Simulation summary

[scalar-relativistic CCSD(T)] isolated neutral Li–Cd diatomic system, lowest potential curve found, separated-atom asymptote set to zero (remark: not checked against measurements): E_int at R = 0.1 Å = 9664.7 eV, E_int at R = 0.125 Å = 6658.6 eV, E_int at R = 0.15 Å = 4836.9 eV, E_int at R = 0.2 Å = 2866.4 eV, E_int at R = 0.25 Å = 1854.7 eV, E_int at R = 0.3 Å = 1239.6 eV
[r²SCAN] amorphous In-Ga-Zn oxide (In:Ga:Zn = 1:2:1), Ga atom (bonded to 4 O; 3.88 Å from the defect) at interstitial H (charge +1; as a hydroxyl; nearest metals Ga at 2.5 Å, Ga at 2.5 Å, In at 2.6 Å, Ga at 2.9 Å and Ga at 3.3 Å) (remark: not checked against measurements; a learned potential made the glass; without the cell's charged background, about 0.2 eV higher per unit of positive charge; with the core hole its sign may differ): initial-state gallium 1s core-electron binding energy minus its mean value in the film without defects = 0.10 eV, ΔEB(Ga 1s, initial state) with respect to the same site in the defect-free cell = 0.06 eV
[transition-state theory on r2SCAN+rVV10] Si₃₂C₁₆O₄₈H₃₂ supercell representing OSG (SiCOH) with one CH₂ bridge per three oxygen bridges, one H2O molecule, at the bottleneck of a single glass model, ring made of 9 Si, 3 C and 6 O, centered 0.74 Å from the nearest atom of the undeformed glass, closest gas–glass pair H–H at 1.85 Å (remark: not checked against measurements; the glass is a bond-switching model; uncertain by an order of magnitude or more; a real film may be far more permeable): log10 P at 200 °C for that cell (dilute-gas permeability P in mol/(m·s·Pa)) = -20.0, log10 P at 400 °C for that cell (dilute-gas permeability P in mol/(m·s·Pa)) = -18.5
[ωB97X-D3(BJ)] gaseous SiH(OH)⁻, doublet, anion of: hydrido(hydroxo)silicon: zero-point energy = 0.530 eV
[HSE06 on r2SCAN geometries] amorphous In-Ga-Zn-O (In:Ga:Zn = 5:1:3), Ga atom (bonded to 4 O; 2.78 Å from the defect) at an O vacancy holding one H (charge +1; as H on metal; the missing O was bonded to 2 In, 1 Ga and 1 Zn; nearest metals In at 2.0 Å, In at 2.2 Å, Zn at 2.5 Å, Ga at 2.8 Å and Zn at 3.6 Å) (remark: such values missed their lab check; a learned potential made the glass; the structure isn't a minimum in HSE06): ⁷¹Ga quadrupole coupling C_Q (eQV_zz/h) = 18.4 MHz
[binary-encounter-Bethe (BEB) theory on Hartree-Fock orbitals with an ωB97M-V threshold] gaseous MoO2S, name: dioxosulfidomolybdenum (remark: not checked against measurements; Hartree-Fock's electronic state may differ from DFT's): total EI cross section (70 eV) = 9.99 Å², total EI cross section (100 eV) = 9.89 Å², total EI cross section (200 eV) = 8.10 Å², total EI cross section (500 eV) = 4.90 Å², total EI cross section (1000 eV) = 3.01 Å²
[ωB97X-D3(BJ)] gaseous InCl3(OMe2)⁺, doublet, cation of: trichloro(dimethyl ether)indium: ∠(Cl–In–O)_max = 108 degrees
[r2SCAN+rVV10] Cu/Ir(111) (single adatom, 1.5% biaxial tensile strain) (remark: the program warned about an electronic state): shortest adatom–Ir bond length at the saddle point of the hop with the lowest activation energy = 2.42 Å, elevation above the unadsorbed surface's outermost atom at the activated state of the easiest hop = 1.93 Å, atoms-in-molecules (AIM) charge at the saddle point of the minimum-barrier hop = 0.29 e, adatom local spin magnetic moment, magnitude, by Hirshfeld analysis at the saddle of the minimum-barrier hop = 0.00 μB
[LAK on r2SCAN geometries] non-crystalline InGaZnO₄, H atom (of a hydroxyl; nearest O at 0.963 and 2.54 Å; its O has In at 2.12 Å (which has 6 O), In at 2.13 Å (6 O)) at interstitial H (charge +1; as a hydroxyl; nearest metals In at 2.6 Å, In at 2.7 Å, Ga at 3.0 Å, Ga at 3.0 Å and Zn at 3.4 Å) (remark: such values missed their lab check, which had only other elements; a learned potential made the glass): NQCC C_Q for ²H = 0.312 MHz, electric-field-gradient (EFG) asymmetry η = 0.07
[a mean-field microkinetic model on RPBE//rev-vdW-DF2 (worse than guessing on published processes)] thermal ALD of Mo on Mo(110) from MoHCp(CO)3, then H2O2, doses: 10 Pa for 2 s then 100 Pa for 10 s, with 5 s purges (remark: this model missed its lab check; the model has no sink for the precursor's carbon, so any that stays limits growth; saturation is unsure, as dense layers rebuild the surface; self-limited growth, with solid Mo4O11 favoured; growth that counts as self-limited may still rise with the dose): net Mo atom uptake per ALD cycle at 300 °C = 6.3 atoms/nm²
[HSE06 on r2SCAN geometries] amorphous GaZnO_x (Ga/Zn = 1/2), O atom (neighbours Ga at 1.82 Å (which has 3 O), Zn at 1.92 Å (4 O), Zn at 2.04 Å (5 O); 2.93 Å from the defect) at an O vacancy (charge +1; the missing O was bonded to 2 Ga and 2 Zn; nearest metals Zn at 1.7 Å, Ga at 1.8 Å, Ga at 2.2 Å, Zn at 2.9 Å and Ga at 3.6 Å) (remark: a learned potential made the glass; this form is never the stable one in HSE06): atomic s spin population ρs in the PAW sphere = 0.005 electrons, p component of the local spin magnetization in the PAW sphere = 0.067 electrons
[harmonic transition-state theory on optB88-vdW//rev-vdW-DF2] the reaction MoOCl3* → MoOCl2* + Cl* on Mo/Si-terminated tetragonal MoSi2(110) (remark: the same calculation in rev-vdW-DF2 missed its lab check on barriers): 200 °C forward rate constant, log10(k/s⁻¹) = 9.5, 300 °C forward rate constant, log10(k/s⁻¹) = 10.1, 400 °C forward rate constant, log10(k/s⁻¹) = 10.5, 300 °C reverse rate constant per site at unit coverages, log10(k/s⁻¹) = 10.2, common logarithm of the reaction probability per molecule striking the surface from the gas at 300 °C = 0.0
[GGA-PBEsol] wz-AlN:Mg,Ti with 16.7% Mg and 16.7% Ti as percentages of all cation sites, (0001) film, εxx = εyy = +2%, single SQS cell (Al₃₂Mg₈Ti₈N₄₈) (remark: the same calculation in r2SCAN+rVV10 missed its lab check): piezoelectric coupling coefficient kt^2 = 27.1 %
[LDA on r2SCAN geometries] hexagonal aluminum nitride (AlN) in P6₃mc, No. 186, slip by 1/3[1-100] on (0001), glide set, n-type, free carriers 10×10²⁰ /cm³ (remark: not checked against measurements): γ_usf with in-plane atomic positions held fixed and relaxation along the plane normal = 2261 mJ/m², GSFE at full slip (normal relaxation only) = -67.1 mJ/m²
[RPBE//r2SCAN+rVV10] Ru(0001), with a quarter layer of O in hcp hollows (2×2), reaction NH3 → NH2* + H* (dissociative adsorption), 1.01 nm² cell (remark: r2SCAN+rVV10 missed its lab check on barriers): activation energy from the adsorbed state = 1.55 eV, transition-state energy relative to the separated reactants = 0.66 eV, activation energy for the back reaction = 0.22 eV
[DD-PBE0 on HSE06 geometries] Si, substitutional Cu (Cu_{Si}), charge 0, spin 1/2, about Cs symmetry, nucleus: Si with 3 Si at 2.32 to 2.39 Å and 1 Cu at 2.33 Å, 3.67 Å from the atom with the most spin (remark: not the lowest state that a search found; not HSE06's ground state; may be spin-contaminated; sensitive to the k-mesh): Voronoi spin population of the atom = -0.049 electrons